Calculated properties

Ta5W2C5 [I4/mmm] was studied in r2SCAN, where its formation energy per atom equals -0.57 eV per atom.

Within r2SCAN, Zr4Ta9C11 [P1] is found to have a ρ of 11.70 g/cm^3, an energy above the convex hull of competing phases of 0 meV/atom, a cohesive energy of 8.25 eV per atom and an electronic DOS g(E$_{F}$) of 0.25 per eV per atom.